Within rVV10, neutral Te on the Se site (site 4 of 4) in TiMo3Se4Te4 (P3m1) (36-atom simulation cell, with respect to the elemental phases) is found to have a defect formation enthalpy ΔHf of 0.69 eV.
Within HSE06, a neutral vacant Ga site (site 1 of 4) in Ga7AsSb6 (Imm2) (28-atom simulation cell, with respect to the elemental phases) (remark: doubtful: it includes the strain energy of another functional's geometry) is found to have a defect formation enthalpy ΔHf of 2.95 eV.
Within r²SCAN, a neutral vacant C site (next to 3 Nb and 3 Y) in yttrium niobium carbide Y2Nb2C3 (P-1) (35-atom simulation cell, with respect to the elemental phases) is found to have a defect formation enthalpy ΔHf of 2.29 eV.
Within AM05, a neutral Ti-on-W antisite in TiWP2 (P-3m1) (36-atom cell, from the pure elements) (remark: doubtful: it includes the strain energy of another functional's geometry) is found to have a defect formation enthalpy ΔHf of -1.45 eV.